MgAu2Zn [I-4m2, No. 119] / r2SCAN / reflectivity for light of wavelength 450 nm: 67 % / reflectivity for light of wavelength 550 nm: 71 % / reflectivity for light of wavelength 633 nm: 76 % / reflectivity for light of wavelength 650 nm: 76 %
MgTaCo2 [P4/mmm] / r2SCAN / reflectivity for light of wavelength 450 nm: 45 % / reflectivity for light of wavelength 550 nm: 50 % / reflectivity for light of wavelength 633 nm: 50 % / reflectivity for light of wavelength 650 nm: 50 %
Pd15In4Bi [P4/mmm, No. 123] / r2SCAN / reflectivity for light of wavelength 450 nm: 63 % / reflectivity for light of wavelength 550 nm: 64 % / reflectivity for light of wavelength 633 nm: 65 % / reflectivity for light of wavelength 650 nm: 65 %
Pd2AuAl2 [P4/mbm, No. 127] / r2SCAN / reflectivity for light of wavelength 450 nm: 53 % / reflectivity for light of wavelength 550 nm: 50 % / reflectivity for light of wavelength 633 nm: 43 % / reflectivity for light of wavelength 650 nm: 42 %
V3Ru4Si [R-3m, No. 166] / r2SCAN / reflectivity for light of wavelength 450 nm: 60 % / reflectivity for light of wavelength 550 nm: 61 % / reflectivity for light of wavelength 633 nm: 62 % / reflectivity for light of wavelength 650 nm: 61 %
Pt2AgAu [P4mm, No. 99] / r2SCAN / reflectivity for light of wavelength 450 nm: 60 % / reflectivity for light of wavelength 550 nm: 64 % / reflectivity for light of wavelength 633 nm: 67 % / reflectivity for light of wavelength 650 nm: 67 %
Au5Sb [C2/m, No. 12] / r2SCAN / reflectivity for light of wavelength 450 nm: 62 % / reflectivity for light of wavelength 550 nm: 69 % / reflectivity for light of wavelength 633 nm: 71 % / reflectivity for light of wavelength 650 nm: 71 %
Ti3Ru4Si [R-3m, No. 166] / r2SCAN / reflectivity for light of wavelength 450 nm: 58 % / reflectivity for light of wavelength 550 nm: 59 % / reflectivity for light of wavelength 633 nm: 60 % / reflectivity for light of wavelength 650 nm: 60 %
V6W5Mo [Immm, No. 71] / r2SCAN / reflectivity for light of wavelength 450 nm: 56 % / reflectivity for light of wavelength 550 nm: 56 % / reflectivity for light of wavelength 633 nm: 57 % / reflectivity for light of wavelength 650 nm: 56 %
MgZrGe [Pnma] / r2SCAN / reflectivity for light of wavelength 450 nm: 48 % / reflectivity for light of wavelength 550 nm: 47 % / reflectivity for light of wavelength 633 nm: 48 % / reflectivity for light of wavelength 650 nm: 49 %
BaAgAs2 [Cmcm, No. 63] / r2SCAN+rVV10 / reflectivity for light of wavelength 450 nm: 34 % / reflectivity for light of wavelength 550 nm: 34 % / reflectivity for light of wavelength 633 nm: 42 % / reflectivity for light of wavelength 650 nm: 45 %
Zr3Cu4Si6 [I4/mmm, No. 139] / r2SCAN / reflectivity for light of wavelength 450 nm: 48 % / reflectivity for light of wavelength 550 nm: 53 % / reflectivity for light of wavelength 633 nm: 57 % / reflectivity for light of wavelength 650 nm: 57 %
Sc3As2Te [I4/mmm, No. 139] / r2SCAN / reflectivity for light of wavelength 450 nm: 37 % / reflectivity for light of wavelength 550 nm: 36 % / reflectivity for light of wavelength 633 nm: 34 % / reflectivity for light of wavelength 650 nm: 34 %
Zr2Ir5Sn [Pbam, No. 55] / r2SCAN / reflectivity for light of wavelength 450 nm: 57 % / reflectivity for light of wavelength 550 nm: 56 % / reflectivity for light of wavelength 633 nm: 54 % / reflectivity for light of wavelength 650 nm: 53 %
Nb3V3Rh2 [Pmm2, No. 25] / r2SCAN / reflectivity for light of wavelength 450 nm: 63 % / reflectivity for light of wavelength 550 nm: 68 % / reflectivity for light of wavelength 633 nm: 69 % / reflectivity for light of wavelength 650 nm: 68 %
LuPd2Ge [Pnma] / r2SCAN / reflectivity for light of wavelength 450 nm: 49 % / reflectivity for light of wavelength 550 nm: 52 % / reflectivity for light of wavelength 633 nm: 54 % / reflectivity for light of wavelength 650 nm: 53 %
Mg4PdAg3 [P4/mmm, No. 123] / r2SCAN / reflectivity for light of wavelength 450 nm: 73 % / reflectivity for light of wavelength 550 nm: 69 % / reflectivity for light of wavelength 633 nm: 72 % / reflectivity for light of wavelength 650 nm: 73 %
ScRh2Si2 [I4/mmm] / r2SCAN / reflectivity for light of wavelength 450 nm: 40 % / reflectivity for light of wavelength 550 nm: 57 % / reflectivity for light of wavelength 633 nm: 57 % / reflectivity for light of wavelength 650 nm: 57 %
Ag2PbPdBr8 [P2/m, No. 10] / r2SCAN+rVV10 / reflectivity for light of wavelength 450 nm: 12 % / reflectivity for light of wavelength 550 nm: 24 % / reflectivity for light of wavelength 633 nm: 32 % / reflectivity for light of wavelength 650 nm: 33 %
Mg5Rh2Au [Pbam] / r2SCAN / reflectivity for light of wavelength 450 nm: 53 % / reflectivity for light of wavelength 550 nm: 53 % / reflectivity for light of wavelength 633 nm: 53 % / reflectivity for light of wavelength 650 nm: 54 %
GaSn2 [R-3m, No. 166] / r2SCAN / reflectivity for light of wavelength 450 nm: 88 % / reflectivity for light of wavelength 550 nm: 87 % / reflectivity for light of wavelength 633 nm: 83 % / reflectivity for light of wavelength 650 nm: 82 %
TaWO6 [Fm-3m] / r2SCAN / reflectivity for light of wavelength 450 nm: 26 % / reflectivity for light of wavelength 550 nm: 17 % / reflectivity for light of wavelength 633 nm: 13 % / reflectivity for light of wavelength 650 nm: 13 %
FeCo6 [R-3m, No. 166] / r2SCAN / reflectivity for light of wavelength 450 nm: 54 % / reflectivity for light of wavelength 550 nm: 49 % / reflectivity for light of wavelength 633 nm: 48 % / reflectivity for light of wavelength 650 nm: 50 %
Sc4NiRh2Ag [R-3m, No. 166] / r2SCAN / reflectivity for light of wavelength 450 nm: 32 % / reflectivity for light of wavelength 550 nm: 36 % / reflectivity for light of wavelength 633 nm: 51 % / reflectivity for light of wavelength 650 nm: 53 %
Hf6Pd7Al16 [Fm-3m] / r2SCAN / reflectivity for light of wavelength 450 nm: 56 % / reflectivity for light of wavelength 550 nm: 54 % / reflectivity for light of wavelength 633 nm: 50 % / reflectivity for light of wavelength 650 nm: 49 %
Pd4Cu2Ag [R-3m, No. 166] / r2SCAN / reflectivity for light of wavelength 450 nm: 57 % / reflectivity for light of wavelength 550 nm: 60 % / reflectivity for light of wavelength 633 nm: 63 % / reflectivity for light of wavelength 650 nm: 64 %
ScFeC2 [P4/nmm] / r2SCAN / reflectivity for light of wavelength 450 nm: 43 % / reflectivity for light of wavelength 550 nm: 50 % / reflectivity for light of wavelength 633 nm: 50 % / reflectivity for light of wavelength 650 nm: 50 %
CaNiZnSi2 [I-4m2, No. 119] / r2SCAN / reflectivity for light of wavelength 450 nm: 45 % / reflectivity for light of wavelength 550 nm: 40 % / reflectivity for light of wavelength 633 nm: 34 % / reflectivity for light of wavelength 650 nm: 32 %
SrMgIrGe2 [I-4m2, No. 119] / r2SCAN / reflectivity for light of wavelength 450 nm: 45 % / reflectivity for light of wavelength 550 nm: 43 % / reflectivity for light of wavelength 633 nm: 39 % / reflectivity for light of wavelength 650 nm: 37 %
Mg8IrZn2 [Imm2] / r2SCAN / reflectivity for light of wavelength 450 nm: 70 % / reflectivity for light of wavelength 550 nm: 72 % / reflectivity for light of wavelength 633 nm: 74 % / reflectivity for light of wavelength 650 nm: 73 %
Sc3IrGa5 [Amm2, No. 38] / r2SCAN / reflectivity for light of wavelength 450 nm: 51 % / reflectivity for light of wavelength 550 nm: 50 % / reflectivity for light of wavelength 633 nm: 53 % / reflectivity for light of wavelength 650 nm: 53 %
La2NiAu3Al4 [P-4m2] / r2SCAN / reflectivity for light of wavelength 450 nm: 50 % / reflectivity for light of wavelength 550 nm: 49 % / reflectivity for light of wavelength 633 nm: 51 % / reflectivity for light of wavelength 650 nm: 52 %